Calculated properties

At the PBEsol on rescaled r2SCAN geometries level, an unsupported 1.09-nm-thick nanosheet with (110) faces, made of Ir (space group Fm-3m) (8 atomic layers, with 9.5 N atoms/nm² adsorbed in an ordered layer on the top face, 300 K, current along [001]) (remark: not checked against measurements) shows a width-normalised ballistic conductance for a chemical potential shift of -0.2 eV of 13.2 G₀/nm, a width-normalised ballistic conductance for a chemical potential shift of -0.1 eV of 14.0 G₀/nm, a width-normalised ballistic conductance for a chemical potential shift of +0.1 eV of 14.0 G₀/nm and a width-normalised ballistic conductance for a chemical potential shift of +0.2 eV of 13.5 G₀/nm.
At the LAK ΔSCF on r2SCAN geometries level, an O atom (of a hydroxyl; neighbours Zn at 2.07 Å (which has 4 O), In at 2.12 Å (5 O); H at 0.981 Å; 0.98 Å from the defect) at interstitial H (charge +1; as a hydroxyl; nearest metals Zn at 2.4 Å, In at 2.7 Å, In at 2.7 Å, In at 2.7 Å and Ga at 3.4 Å) in amorphous In-Ga-Zn oxide (In:Ga:Zn = 3:1:2) (remark: a learned potential made the glass; without the cell's charged background, about 0.2 eV higher per unit of positive charge) shows an O 1s core-level shift (CLS) from the mean O binding energy in the pristine film of 1.46 eV.
According to transition-state theory on rev-vdW-DF2//r2SCAN+rVV10, bis(ethylcyclopentadienyl)ruthenium adsorbed on a full inhibitor layer of 1,3-dimethylimidazol-2-ylidene (bound by IMe → C5H7N2* + ½ H2; 3.8 per nm²) on bare ruthenium(0001) (1.57 nm² cell, gas at 10 Pa) (remark: not checked against measurements; with estimated vibrations) has a log10 of the equilibrium fractional coverage by the intact molecule at 250 °C, ignoring reactions of -9.5.
At the optB88-vdW//r2SCAN+rVV10 level, tris(dimethylamino)(methyl)silane adsorbed on bare molybdenum(110) (1.12 nm² cell) (remark: not checked against measurements) shows a molecular adsorption energy (negative if bound) of -1.46 eV.
According to r²SCAN, Os2Al3-type Os2Al3(110) with a flat, clean surface (primitive surface cell) (remark: not checked against measurements) has an interband reflection fraction for electrons of 0.40.
At the r2SCAN+rVV10 level, a freestanding (111)-oriented monoclinic ZrO<sub>2</sub> (P21/c) thin film with a thickness of 5 cation layers (at -3% biaxial strain, bare) (remark: not checked against measurements) shows an E<sub>surf</sub> (mean of both faces, relative to the equally strained crystal) of 1.48 J/m2, an E − E<sub>bulk</sub>(monoclinic P21/c, unstrained) of 493.4 meV per cation, an energy of the equally strained parent crystal relative to the unstrained bulk monoclinic (P21/c) phase of 64.1 meV per cation and an abs. face-to-face vacuum-level offset of 0.00 eV.
At the binary-encounter-Bethe (BEB) theory on Hartree-Fock orbitals with an ωB97M-V threshold level, gaseous AlOCl2 (name: dichlorooxoaluminium) (remark: not checked against measurements) shows an electron-impact TICS at 200 eV of 7.22 Å², an electron-impact TICS at 500 eV of 4.23 Å² and an electron-impact TICS at 1000 eV of 2.56 Å².
According to r2SCAN ΔSCF on r2SCAN+rVV10 geometries, a C atom (in C8H13Pt; bonded to H and 2 C, and to 2 W of the surface; one of 2 alike) of reacted Pt(MeCp)Me3 (split into C8H13Pt (on W) and CH3 (on W)) on bare W(110) (coverage 0.88 per nm²) (remark: not checked against measurements; other products may be lower) has a core-level C 1s binding-energy shift (relative to C bonded to H, 2 C and Pt in gaseous Pt(MeCp)Me3, 1.43, 1.43 and 2.33 Å from its heavy neighbours, after adding the adsorbate-free surface's work function) of -0.75 eV, an initial-state part of the C 1s shift (relative to C bonded to H, 2 C and Pt in gaseous Pt(MeCp)Me3, 1.43, 1.43 and 2.33 Å from its heavy neighbours, after adding the adsorbate-free surface's work function) of 1.68 eV and a final-state (screening) part of the C 1s shift (relative to C bonded to H, 2 C and Pt in gaseous Pt(MeCp)Me3, 1.43, 1.43 and 2.33 Å from its heavy neighbours, after adding the adsorbate-free surface's work function) of -2.43 eV.
According to r²SCAN, an O atom (neighbours Zn at 1.90 Å (which has 3 O), In at 2.07 Å (5 O), In at 2.07 Å (4 O); 3.07 Å from the defect) at an O vacancy (charge +1; the missing O was bonded to 1 In and 3 Zn; nearest metals Zn at 1.6 Å, Zn at 1.9 Å, In at 2.5 Å, Zn at 3.2 Å and Zn at 3.5 Å) in amorphous In-Ga-Zn oxide (In:Ga:Zn = 2:1:2) (remark: a learned potential made the glass; this form is never the stable one in HSE06) has a site-projected s spin magnetisation (PAW sphere) of 0.003 electrons and a p component of the local spin magnetization in the PAW sphere of 0.032 electrons.
At the transition-state theory on optB88-vdW//r2SCAN+rVV10 level, the reaction N-H* + Mo(NtBu)2(NMe2)2 → N-Mo(NtBu)2(NMe2)* + HNMe2 (Mo(NtBu)2(NMe2)2 = bis(tert-butylimido)bis(dimethylamido)molybdenum) at a full inhibitor layer of acetylacetone (enol) (bound by Hacac + NH2* → C5H7O2* + NH3; 3.4 per nm²), less one molecule per cell, on NH<sub>2</sub>/NH-terminated amorphous Si<sub>3</sub>N<sub>4</sub> (4.3 NH<sub>2</sub>/nm², 4.3 NH/nm²) (1.16 nm² cell, gas at 10 Pa) (remark: not checked against measurements; from a constrained structure, not a true saddle; its edge-sharing tetrahedra may be unusually reactive; one patch of a glass that a learned potential made; the slab has a lower form; with estimated vibrations) shows a log10 of the backward rate constant (s⁻¹) at 250 °C of 9.6 and a log10 of the fraction of impinging molecules that react at 250 °C of -30.1.
According to r2SCAN-D4/SMD//B3LYP-D4 with no outer waters, the aqueous conversion of [Hf(OH)2(H2O)6]²⁺ (dodecahedral, singlet) to [Hf(OH)2(H2O)5]²⁺ (pentagonal bipyramidal, singlet) (balanced by liquid water) (remark: not checked against measurements) has a ΔG°(25 °C) of -9.5 kJ mol⁻¹.
According to r²SCAN, filled Re3B-type V<sub>3</sub>PN (axes a < c < b) has a unit-cell edge length a of 3.099 Å, a lattice constant b of 9.656 Å and a length of lattice vector c of 7.337 Å.
According to binary-encounter-Bethe (BEB) theory on Hartree-Fock orbitals with an ωB97M-V threshold, gaseous ZnMe(dmae) (name: (2-dimethylaminoethoxo)(methyl)zinc) (remark: not checked against measurements) has a total electron-impact ionization cross section at the peak of 19.2 Å² and an electron energy E<sub>max</sub> at peak ionization cross section of 83 eV.
At the HSE level, substitutional N on the O site plus added H near the a-SiO<sub>2</sub>/a-InGaZnO<sub>4</sub> heterointerface (interface model 2) (1.5 Å into the amorphous InGaZnO4 from interface 1) (remark: one site in one model; the passivant doesn't stay bonded at the defect; its depth differs with its charge; this method missed its lab check) shows a one third of the trace of the 14N hyperfine tensor A, atom with the most spin, charge state +3 of 35.2 MHz.
At the r2SCAN+rVV10 level, benzotriazole adsorbed on hydroxylated monoclinic HfO2(-111), with 2.3 terminal OH and 2.3 bridging OH per nm² (coverage 0.76 per nm², intact) shows a shortest bond from adsorbate N to surface Hf of 2.42 Å, a closest H···O hydrogen-bonding contact, adsorbate N-H as donor of 1.49 Å, a largest change in N–H bond distance upon adsorption of 0.078 Å, a largest N-N bond length change upon adsorption of -0.024 Å and a largest change in C–N bond distance upon adsorption of -0.013 Å.
At the r2SCAN+rVV10 level, wurtzite AlN with Gd on 33.3% of the cation sites ((0001) film at -1% biaxial strain, one quasi-random Al32Gd16N48 cell, single domain) shows a clamped-ion piezoelectric coefficient e33 of -0.65 C/m2, an ionic contribution to the piezoelectric coefficient e33 of 2.23 C/m2 and a clamped-ion elastic constant C33 of 367 GPa.
According to RPBE//r2SCAN+rVV10, the etch reaction SnF4(s) + HCl(g) → SnF3Cl(g) + HF(g) of bulk SnF4 (space group I4/mmm) (remark: only r2SCAN+rVV10 has a lab check's verdict) has a ΔE<sub>rxn</sub> per atom removed (overall reaction) of -0.10 eV.
At the transition-state theory on rev-vdW-DF2//r2SCAN+rVV10 level, the reaction [C5H7O2]* + AlMe2(OiPr) → Me* + [C5H7O2]AlMe(OiPr)* (AlMe2(OiPr) = isopropoxodimethylaluminium) at a full inhibitor layer of acetylacetone (enol) (bound by Hacac → C5H7O2* + ½ H2; 2.7 per nm²) on bare copper(111) (1.48 nm² cell, gas at 10 Pa) (remark: not checked against measurements; a product has no bond to the surface, and might desorb; from a constrained structure, not a true saddle; with estimated vibrations) shows a log10 of net reaction events per site per second at 150 °C, disregarding competing reactions of 4.4, a log10 of net reaction events per site per second at 250 °C, disregarding competing reactions of 4.3 and a log10 of net reaction events per site per second at 350 °C, disregarding competing reactions of 3.3.
According to r²SCAN, an interstitial Mg atom in densified a-SiO<sub>2</sub> (charge +2, mean over cells) (remark: not checked against measurements; the glass is a bond-switching model) has an overall barrier to travel 10 Å from the most stable position of 1.28 eV.
At the r2SCAN+rVV10 level, the reaction OH(surface) + 1/2 Cl2(g) → Cl(surface) + 1/2 O2(g) + 1/2 H2(g) on rearranged form of hydroxylated hexagonal La2O3(0001), with OH, after replacing 7.5 OH per nm² by Cl (1.20 nm² cell) (remark: not checked against measurements; a rebuilt layer, which a real surface needn't reach) shows a mean reaction energy between zero coverage and this coverage of 0.76 eV.
According to PBE0-D3(BJ)//ωB97X-D3(BJ), gaseous CoCp(CO) (name: carbonyl(cyclopentadienyl)cobalt) (remark: the singlet is spin-contaminated, so the true gap is probably about twice this) has an electronic energy difference (singlet minus triplet) of 0.53 eV.
According to r2SCAN+rVV10 on rescaled r2SCAN geometries, F bound to the Ti vacancy in TiSi<sub>2</sub> (space group Fddd) (F next to 1 Si and 1 Ti, including the vacancy's formation, F taken from F2 gas, removed Ti referred to the pure element) (remark: not checked against measurements) has a heat of solution without zero-point correction of 2.21 eV and an energy of solution corrected for zero-point vibrations using r2SCAN frequencies of 2.23 eV.
At the r2SCAN-D4/SMD//B3LYP-D4 level, the aqueous cleavage of the Si-N bond of Si(NH2)3-NHSiH3 (a cluster model of silicon nitride) by HF with H3PO4 (3 further explicit waters, etchant at 1 mol/L, its parts already together, associative path) (remark: this method missed its lab check; in ωB97M-V/SMD it lies below a neighboring minimum, so is no barrier from that side) shows a relative Gibbs energy of TS2 (hydrogen transfer, 25 °C, separated reactants as zero) of -92.0 kJ mol⁻¹ and a ΔG(isolated reactants → H-transfer TS4) at 25 °C of -112.1 kJ mol⁻¹.
At the r2SCAN+rVV10 level, a short-circuited metal-ferroelectric-metal capacitor of P4mm PbTiO<sub>3</sub>(001) with RuO<sub>2</sub>-terminated SrRuO<sub>3</sub>(001) as the metal (9 cation planes thick, ending in PbO, cubic perovskite SrRuO3 strained to fit the film, abrupt single-domain model) (remark: not checked against measurements; the film is so thin that its interfaces distort its middle) shows an out-of-plane electric field in the film (negative when opposite to the polarization) of -3.8 MV/cm.